DFT results

- H-terminated Si(100)-(2×1) with one H per dimer atom, reaction Si-H* + InMe2(dmp) → Si-InMe(dmp)* + CH4 (ligand exchange on a hydrogen-ended surface; dmp = 3-dimethylaminopropyl), 1.18 nm² surface cell: r2SCAN+rVV10 zero-point energy correction to the activation barrier from the adsorbed state -0.04 eV, ZPE contribution to the barrier height measured from the separated reactants -0.04 eV, change in zero-point energy upon adsorption, before any reaction 0.00 eV, ΔZPVE from isolated reactants to isolated products 0.07 eV
- InN(112̄0) surface without adsorbates, reaction C3H8(g) → CH(CH3)2* + H* (dissociative adsorption; CH(CH3)2 goes to the In atom and H to the N atom) at two bonded surface atoms (bare In and bare N), surface cell area 1.40 nm²: r2SCAN+rVV10 (remark: the saddle covers only part of the step) zero-point energy correction to the activation energy from the adsorbed state -0.16 eV, zero-point vibrational energy (ZPVE) correction to the TS energy, relative to the separated reactants -0.14 eV
- α-cristobalite SiO₂(101) with 4.9 Q3 silanols (single Si-OH) per nm², reaction O-Sb(OEt)2* + Te(SiMe3)2 → O-Sb(OEt)(Te(SiMe3))* + SiMe3(OEt) (ligand swap with a co-reactant; following O-H* + Sb(OEt)3 → O-Sb(OEt)2* + EtOH; the grafted Sb is bonded to one O of the surface), surface cell area 1.63 nm²: r2SCAN+rVV10 zero-point energy correction to the activation energy from the adsorbed state -0.01 eV, zero-point vibrational energy (ZPVE) correction to the TS energy, relative to the separated reactants -0.02 eV, ZPE(adsorbed state before reaction) − ZPE(separated reactants) 0.00 eV, difference in zero-point energy between the separated products and the separated reactants (products minus reactants) 0.01 eV
- β-Si₃N₄(0001) functionalized with 6.0 NH₂ and 6.0 NH per square nanometer, reaction N-Zr(NEtMe)3* + N2H4 → N-Zr(NEtMe)2(NHNH2)* + HNEtMe (co-reactant's ligand exchange; following N-H* + Zr(NEtMe)4 → N-Zr(NEtMe)3* + HNEtMe; the grafted Zr is bonded to one NH and one NH2 of the surface), 1.50 nm² surface cell: r2SCAN+rVV10 zero-point energy correction to the activation barrier from the adsorbed state -0.15 eV, ZPE contribution to the barrier height measured from the separated reactants -0.11 eV, ΔZPVE from isolated reactants to isolated products 0.02 eV
- Si₀.₅Ge₀.₅(100)-(2×1) with its dimer atoms each bearing one H, etch step H2O2(g) → H2O (near the surface, with no covalent bond to it) + O (on its neighbour Si and a further Si), with the surface's Si-Si parted (the first reaction of H2O2 near the Ge-Si back bond of (*Si)2(*SiH)GeH), near the site: one Si atom starts bonded to Si at 2.35, Ge at 2.38, Ge at 2.40, Ge at 2.41 Å, 1.22 nm² cell: r2SCAN+rVV10 (remark: one random arrangement of the alloy) zero-point correction to the activation barrier from the adsorbed state -0.06 eV, ZPE correction to E_TS (referenced to separated reactants) -0.03 eV, ZPE correction to E_ads before reaction 0.03 eV, ZPE(product) − ZPE(separated reactants) 0.05 eV
- Ge(100)-(2×1) with 0.5 ML OH and 0.5 ML H, one of each per dimer, every OH on the same side of the dimer row, reaction O-H* + SiCl4 → O-SiCl3* + HCl (first ligand exchange), surface cell area 1.28 nm²: r2SCAN+rVV10 zero-point energy correction to the activation energy from the adsorbed state -0.02 eV, zero-point vibrational energy (ZPVE) correction to the TS energy, relative to the separated reactants 0.02 eV, ZPE(adsorbed state before reaction) − ZPE(separated reactants) 0.03 eV, difference in zero-point energy between the separated products and the separated reactants (products minus reactants) -0.10 eV
- pristine Co(0001) surface, etch step CH3Cl(g) → CH3 (on 3 Co) + Cl (on 3 Co) (CH3Cl breaking its C-Cl bond), surface unit cell of 0.84 nm²: r2SCAN+rVV10 (remark: the saddle covers only a later part of the step; the saddle may be that of another motion) zero-point vibrational energy correction to the reaction barrier from the path's starting geometry 0.00 eV, ZPE correction to E_TS (referenced to separated reactants) -0.07 eV
- pristine Ag(111) surface, etch step CF4(g) → CF3 (on 1 Ag) + F (on 3 Ag) (CF4 breaking its C-F bond), surface unit cell of 1.15 nm²: r2SCAN+rVV10 zero-point correction to the activation barrier from the adsorbed state -0.11 eV, ZPE correction to E_TS (referenced to separated reactants) -0.10 eV, ZPE correction to E_ads before reaction 0.01 eV, ZPE(product) − ZPE(separated reactants) -0.09 eV
- H-covered Ge(001)-2×1, reaction SiHCl3(g) + H* → SiHCl2* + HCl(g) (exchange with a surface group; the molecule's Si atom gives one of its own H atoms to the leaving group, and takes the surface's) at a surface Sn atom next to Ge, 2.56 nm² cell: r2SCAN+rVV10 zero-point vibrational energy correction to E_a, relative to an intermediate -0.09 eV, zero-point vibrational energy (ZPVE) correction to the TS energy, relative to the separated reactants -0.04 eV, ZPE(adsorbed state before reaction) − ZPE(separated reactants) 0.01 eV, difference in zero-point energy between the separated products and the separated reactants (products minus reactants) -0.03 eV
- α-phase PdCl₂(110), ligand transfer Cl* + Zn(C2H5)2 → C2H5* + ZnCl(C2H5), which hands C2H5 to a top Pd atom (originally bonded to 4 Cl), surface unit cell of 1.55 nm²: r2SCAN+rVV10 zero-point correction to the activation barrier from the adsorbed state -0.02 eV, ZPE correction to E_TS (referenced to separated reactants) -0.03 eV, ZPE correction to E_ads before reaction 0 eV, reaction ZPE change, ΔZPE_rxn (separated products minus separated reactants) -0.04 eV
- amorphous Si2N2O with 1.7 NH2, 3.4 OH and 3.4 NH per nm², reaction NH2* + MeOH → OMe* + NH3 (surface group's replacement), 1.18 nm² cell: r2SCAN+rVV10 (remark: a more strongly bound state lies off this path; one patch of a glass that a learned potential made; the gas binds more strongly elsewhere, from where a barrier would be higher) zero-point energy correction to the activation barrier from the adsorbed state -0.11 eV, change in zero-point energy upon adsorption, before any reaction 0.08 eV
- clean bixbyite In₂O₃(111), ligand transfer O* + TaF5 → O-TaF4* + F*, which hands F to a top In atom (originally bonded to 5 O), surface unit cell of 1.78 nm²: r2SCAN+rVV10 zero-point correction to the activation barrier from the adsorbed state -0.01 eV, ZPE correction to E_TS (referenced to separated reactants) 0.01 eV, ZPE correction to E_ads before reaction 0.02 eV